Calculated properties

Compound & Space group & Case & Theory & Remark & Result \\
\hline
MoCp2Cl2 adsorbed on Mo(110) precovered with 14.3 Al per nm² & - & slab area 1.75 × 10⁻¹⁴ cm² per cell & rev-vdW-DF2 & this method missed its lab check on clean surfaces & adsorbate binding energy (negative = attractive) -1.55 eV \\
borophosphosilicate glass with three B and two P to 14 Si (modelled as Si28B6P4O75) & - & reaction P-O + CH3OH → P-OCH3 + H-O of one molecule with one P-O bond, at one 1.58 Å bond picked for a low transition state, with the attacked P bonded to 4 O, and the leaving O to 1 P and 1 Si at an angle of 137° to the bond, at the transition state & r2SCAN+rVV10 & the glass is a bond-switching model; other bonds change too; the highest of 2 saddles; the H passes by way of another atom; a higher saddle may lie on the way & atoms-in-molecules (AIM) charge on the P undergoing attack 3.76 e; leaving O Bader charge -1.51 e; AIM charge on the oxygen atom from the reactant molecule -1.36 e; net Bader charge on the transferring H 0.68 e \\
β-Ga$_{2}$O$_{3}$ (space group C2/m) doped with 3.2×10²¹ cm⁻³ Pb (8.33% substitution on the Ga sublattice) & - & neutral dopant in a periodic supercell, site coordinated by 6 O, undoped r2SCAN lattice parameters, C$_{s}$ site symmetry, without SOC & TASK on r2SCAN geometries & not checked against measurements; its carriers are neither clearly free nor bound & calculated mean energy of the majority-spin in-gap impurity band above the valence band maximum 2.47 eV; calculated lower edge of the spin-up (majority) impurity band in the bandgap relative to E$_{V}$ 1.96 eV; calculated energy above E$_{v}$ of the top of the majority-spin impurity band in the band gap 2.64 eV; degree of filling of the spin-majority impurity band in the forbidden gap 99 %; degree of localisation on Pb of the majority-spin impurity band in the gap 39 %; degree of localisation of the majority-spin in-gap impurity band on the atoms neighbouring Pb 51 % \\
rhombohedral perovskite lanthanum aluminate & - & vacancy-N pair (V$_\text{Al}$–N$_\text{O}$), energetically preferred configuration in each charge state & DD-r2SCAN & rough, as the host's stress is far from linear; the pair may not be bound; the supercell may bias an open shell's anisotropy; not checked against measurements & sensitivity of the defect formation energy to biaxial tensile strain in the (001) plane, charge state -3, electron chemical potential at the VBM -240 meV/%; strain derivative of the defect formation energy for uniaxial stress along [100] (tensile strain positive), charge state -3, E$_{F}$ at the VBM, minimum over defect orientations -68 meV/%; formation energy change per unit tensile strain under [100] uniaxial stress, highest value over orientations, q = -3, E$_{F}$ at the valence band maximum -40 meV/% \\
a-InGaZnO (In:Ga:Zn = 3:1:1) & - & In atom (neighbours O at 2.11, 2.12, 2.15 and 2.16 Å; nearest metal Zn at 3.27 Å; 2.12 Å from the defect) with the most spin in its sphere at an O vacancy holding one H (charge 0; as H on metal; the missing O was bonded to 3 In; nearest metals In at 2.0 Å, In at 2.1 Å, In at 2.1 Å, Ga at 3.5 Å and In at 3.8 Å) & LAK on r2SCAN geometries & a learned potential made the glass; it may ionize in a larger cell; this form is never the stable one in HSE06 & s-orbital spin population in the atom's PAW sphere 0.158 electrons; p contribution to the atom's net spin in its projector augmented-wave (PAW) sphere 0.078 electrons; d-projected spin population within the atomic PAW sphere 0.004 electrons \\
cubic InAl$_{3}$P$_{4}$ & P$\bar{4}$3m & Ru incorporated on the Al sublattice, alloy with ordered site occupancies & r2SCAN & this charge state isn't settled & ruthenium Bader net charge at a total defect charge of -1 0.20 e; ruthenium Bader net charge at a total defect charge of -2 0.13 e \\
tetragonal hafnium silicate & I4$_{1}$/amd & N-B pair (N$_\text{O}$–B$_\text{Si}$), charge -1, spin 1/2, about Cs symmetry, nucleus: O with 1 Si at 1.62 Å and 2 Hf at 2.11 to 2.25 Å, 2.86 Å from the atom with the most spin, mean of 2 alike & HSE06 & - & smallest-magnitude principal value of the ¹⁷O hyperfine tensor -0.70 MHz; ¹⁷O A-tensor eigenvalue of intermediate magnitude -0.82 MHz; oxygen-17 hyperfine interaction tensor eigenvalue farthest from zero -5.08 MHz; core correction A$_{1c}$ to the ¹⁷O Fermi-contact hyperfine coupling 0.90 MHz \\
Ru2Al3 & I4/mmm & randomly placed Ru atoms on Al sites, 3.0 per 100 lattice sites, or 5% of the Al sites, begun with parallel moments & PBEsol & relaxed without spin & ρ$_{calc}$ 7.24 g/cm^3; ΔV/V$_{0}$ vs. the defect-free crystal with equal site count (uncertainty ≥ 0.5 percentage points) 0.1 % \\
GaAs(110) whose top Ga and As atoms carry one OH and one H respectively & - & etch step *Ga + *OH + HCl(g) + H2O(g) → *Ga-Cl + H2O(g) + H2O(g) (HCl turning OH into H2O, with H2O as the proton's relay), periodic surface cell, 1.35 nm² in area & r2SCAN+rVV10 & the saddle covers only a later part of the step; the saddle may be that of another motion; the surface is metastable, as it has a lower form & Bader charge on the reacting Ga atom in the transition state 1.12 e; Bader charge on the reacting Cl atom in the transition state -0.75 e \\
cubic nickel disilicide & Fm$\bar{3}$m & C$_\text{i}$ diffusion & PBEsol on rescaled r2SCAN geometries & not checked against measurements & classical energy barrier to three-dimensional migration (no ZPE) 0.49 eV; ZPE-corrected 3D migration barrier (ZPE from r2SCAN) 0.47 eV \\
amorphous In-Ga oxide (In:Ga = 2:1) & - & O atom (of a hydroxyl; neighbours Ga at 1.92 Å (which has 4 O), Ga at 2.17 Å (5 O), In at 2.37 Å (6 O); H at 0.994 Å; 0.99 Å from the defect) at interstitial H (charge +1; as a hydroxyl; nearest metals Ga at 2.2 Å, Ga at 2.5 Å, In at 2.7 Å, In at 2.8 Å and Ga at 2.8 Å), 1 eV broadening, energy scale calibrated to ZnO's measured peak & LAK with a full core hole on r2SCAN geometries & such values missed their lab check; a learned potential made the glass & oxygen K-edge XAS onset (0.25 Mb cross-section threshold) 534.03 eV; intensity-weighted mean energy of the O K-edge absorption (528–548 eV) 539.53 eV; O K-edge NEXAFS peak position (1st of 2) 537.2 eV; hν at the 2nd of 2 O K-edge absorption maxima 539.4 eV \\
clean Ge(100)-p(2×2) surface with asymmetric dimers & - & surface Ge atom (bonded to 3 Ge, and to Cl of the adsorbate; 0.7 Å below the adsorbate-free surface's top heavy atom) beside intact adsorbed TaCl5, θ = 0.78 nm⁻² & r2SCAN+rVV10 & - & smallest bonded Ge–Ge distance 2.46 Å; Ge-Ge bond length (max) 2.48 Å; surface–adsorbate Ge–Cl bond length 2.37 Å \\
V_Si-3H complex near the Si$_{2}$N$_{2}$O/Si(001) interface & - & at a depth of 3.5 Å in the Si from interface 1 & HSE06 & one site in one model; this method missed its lab check & isotropic HFCC (29Si) of the atom with the largest spin population, charge state +2 -244.8 MHz \\
conversion of adsorbed CH$_{3}$C(CH$_{2}$)O and adsorbed oxygen into adsorbed CH$_{3}$C(CH)O and adsorbed OH on W(110) & - & - & rev-vdW-DF2 & not checked against measurements & reaction energy with each species adsorbed separately 0.71 eV \\
P on S's site in free-standing monolayer MoS2 (2H) under 2% biaxial tension & - & - & rev-vdW-DF2 & a lower bound, as the guest's own compounds aren't counted; not checked against measurements & neutral formation energy, Mo-rich, with P from black P 0.53 eV; neutral formation energy, S-rich, with P from black P 1.85 eV \\
Mg4 cluster adsorbed on clean TiN(100) & - & most stable configuration found, no reaction with the surface & RPBE & the same calculation in r2SCAN+rVV10 missed its lab check; a larger cell may hold a lower, longer shape & binding energy per atom relative to isolated adatoms (positive = bound) 0.54 eV; detachment energy of one atom to an isolated adatom 1.00 eV; ΔE per atom relative to bulk metal 0.55 eV; binding energy per atom relative to free atoms (positive = bound) 0.78 eV; energy required to break up into separate 2- and 2-atom clusters on the surface 1.19 eV \\
amorphous indium-zinc oxide (1:1 In:Zn) & - & O atom (bonded to 4 In; 3.40 Å from the defect) at interstitial H (charge +1; as a hydroxyl; nearest metals In at 2.6 Å, In at 2.7 Å, In at 2.7 Å, In at 2.8 Å and In at 2.9 Å) & HSE06 on r2SCAN geometries & such values missed their lab check; a learned potential made the glass & C_Q (e²qQ/h) of ¹⁷O 3.00 MHz \\
single Ca atom on freestanding pristine monolayer 1T-ZrS$_{2}$ & - & - & rev-vdW-DF2 on r2SCAN+rVV10 geometries & the same calculation in r2SCAN+rVV10 missed its lab check & E$_{ads}$ at the most favorable site, referenced to the isolated atom, positive for binding 3.87 eV \\
amorphous gallium-zinc oxide (5:1 Ga:Zn) & - & O atom (bonded to 2 Ga and 1 Zn; 3.40 Å from the defect) at interstitial H (charge -1; as H on metal; nearest metals Ga at 1.6 Å, Ga at 2.6 Å, Ga at 2.7 Å, Ga at 2.8 Å and Zn at 2.9 Å) & HSE06 on r2SCAN geometries & such values missed their lab check; a learned potential made the glass; usually not the lowest form at this charge & C_Q (e²qQ/h) of ¹⁷O 6.10 MHz \\
additional cobalt atom in the amorphous Sc$_{2}$O$_{3}$ matrix & - & in charge state -1, E$_{F}$ = (E$_{VBM}$ + E$_{CBM}$)/2, averaged over the most favourable site per cell & PBEsol on r2SCAN geometries & not checked against measurements; a learned potential made the glass & E$_{sol}$ (ref. bulk Co) 3.35 eV; solution energy relative to a free Co atom -2.47 eV \\
volatilization of 2 formula units of crystalline BiF$_{5}$ as one Bi$_{2}$F$_{10}$ molecule & - & chain structure, space group I4/m, 1 formula unit per primitive cell & rev-vdW-DF2 & this method missed its lab check on differences between like compounds; the crystal's bond lengths may be wrong, to judge by measurements; this functional's sublimation energies depend on the pseudopotentials & sublimation energy at 0 K without ZPE 85.3 kJ mol⁻¹; subl. enthalpy (298 K) 80.6 kJ mol⁻¹ \\
theta-alumina & - & N-Ga pair (N$_\text{O}$–Ga$_\text{Al}$), charge 0, spin 1/2, on the Al site with 4 O at a mean 1.77 Å and the O site with 3 Al at a mean 1.79 Å, about C1 symmetry, nucleus: O with 3 Al at 1.75 to 1.88 Å, 2.72 Å from the atom with the most spin & HSE06 & - & smallest-magnitude principal value of the ¹⁷O hyperfine tensor 0.38 MHz; ¹⁷O A-tensor eigenvalue of intermediate magnitude 0.42 MHz; oxygen-17 hyperfine interaction tensor eigenvalue farthest from zero -7.94 MHz; core correction A$_{1c}$ to the ¹⁷O Fermi-contact hyperfine coupling 1.98 MHz \\
monoclinic hafnium oxide & P2$_{1}$/c & In-In pair (In$_\text{Hf}$–In$_\text{Hf}$), charge -1, spin 1/2, about C1 symmetry, nucleus: Hf with 7 O at 2.04 to 2.27 Å, 4.78 Å from the atom with the most spin & DD-PBE0 on HSE06 geometries & this charge is never the stable one & site spin magnetisation (Voronoi-cell integration) 0.001 electrons \\
nitrided SiO2 on 4H-SiC(11-20) & - & Si atom (bonded to 4 C at 1.85 to 1.96 Å; 3.0 Å from the defect's centre; 5.3 Å into the 4H-SiC from the other interface) at interstitial H (charge +1; 7.3 Å into the 4H-SiC from the interface) in a stack & PBEsol ΔSCF on HSE06 geometries & atoms' shifts narrowly missed their lab check; one small model of the interface; the frozen core made Si's shifts 12% too large in test molecules & ΔBE(Si 2p) vs. the interior average of defect-free 4H-SiC 0.85 eV; Si 2p ΔBE (initial-state part, ref. mean BE inside 4H-SiC without the defect) 0.85 eV; core-hole screening component of the silicon 2p XPS shift from the mean peak position inside the 4H-SiC without the defect 0.00 eV \\